Computed values

Calculations on the (110) surface of MnFe2Ni2 (P4/mmm) (5.2 Å film) with DFT (r2SCAN) yield a surface energy of 2.2 J/m2. With r²SCAN+rVV10, we obtain for a (110)-oriented Cs<sub>2</sub>TlMnCl<sub>6</sub> surface (Fm-3m, #225) (7.5 Å thick layer) (remark: doubtful: it includes the strain energy of another functional's geometry) a surface energy of 0.3 J/m2.